Calculated properties

At the PBEsol level, HgPbO3 in R-3c shows a lattice constant a of 5.809 Å, a lattice constant c of 14.49 Å, a density of 10.72 g/cm³, a mean distance to the nearest neighbour of 2.187 Å and a mean distance from Pb to its 6 nearest neighbours of 2.187 Å. At the rev-vdW-DF2 level, a nanosheet of GeSb2Se4 (two layers, parallel, Se over a deeper Se) shows a lattice constant a of 4.004 Å, a mean distance to the nearest neighbour of 2.788 Å, a height between the outermost atoms of 23.57 Å and a spacing of the two layers' centres of 13.11 Å. At the PBE level, Zn3SSeTe in Cm shows a lattice constant a of 13.57 Å, a lattice constant b of 4.099 Å, a lattice constant c of 5.769 Å, a density of 4.970 g/cm³, a mean distance to the nearest neighbour of 2.438 Å and a β of the conventional cell of 115.1 °. At the LDA level, CuNbO3 in R-3c shows a lattice constant a of 5.104 Å, a lattice constant c of 14.18 Å, a density of 6.368 g/cm³, a mean distance to the nearest neighbour of 1.938 Å and a mean distance from Nb to its 6 nearest neighbours of 1.990 Å. According to PBE+D3(BJ), a nanosheet of InGaSeTe (two layers, turned 180°, Se over Te) has a lattice constant a of 4.033 Å, a mean distance to the nearest neighbour of 2.638 Å, a height between the outermost atoms of 14.36 Å and a spacing of the two layers' centres of 9.108 Å. According to PBEsol, HgZnSSe in R3m has a lattice constant a of 4.072 Å, a lattice constant c of 19.95 Å, a density of 6.555 g/cm³, a mean distance to the nearest neighbour of 2.405 Å and a mean distance from S to its 4 nearest neighbours of 2.478 Å. According to PBE+D3(BJ), a nanosheet of TaSe2 (tantalum diselenide) (two layers, turned 180°, Se over Ta) has a lattice constant a of 3.431 Å, a mean distance to the nearest neighbour of 2.598 Å, a height between the outermost atoms of 9.733 Å and a spacing of the two layers' centres of 6.363 Å. According to PBE+D3(BJ), a nanosheet of MoSe2 (molybdenum diselenide) has a lattice constant a of 3.280 Å, a mean distance to the nearest neighbour of 2.529 Å and a height between the outermost atoms of 3.352 Å. At the PBE+D3(BJ) level, a sheet of PtSSe (two layers, turned 180°, Se over Se) shows a lattice constant a of 3.628 Å, a mean distance to the nearest neighbour of 2.443 Å, a height between the outermost atoms of 7.758 Å and a spacing of the two layers' centres of 5.197 Å. According to PBEsol, MoN (molybdenum mononitride) in P6_3/mmc has a lattice constant a of 2.830 Å, a lattice constant c of 11.29 Å, a density of 9.327 g/cm³, a mean distance to the nearest neighbour of 2.145 Å and a mean distance from Mo to its 6 nearest neighbours of 2.159 Å. When MoN (hexagonal) is measured, the density is 9.2 g/cm³ (298 K). According to PBE+D3(BJ), a nanosheet of MnS2 (manganese disulfide) (two layers, parallel, S over S) has a lattice constant a of 3.284 Å, a mean distance to the nearest neighbour of 2.320 Å, a height between the outermost atoms of 8.813 Å and a spacing of the two layers' centres of 6.134 Å. According to PBE+D3(BJ), a nanosheet of NbS2 (niobium disulfide) (two layers, parallel, S over a hollow) has a lattice constant a of 3.303 Å, a mean distance to the nearest neighbour of 2.467 Å, a height between the outermost atoms of 9.069 Å and a spacing of the two layers' centres of 5.931 Å.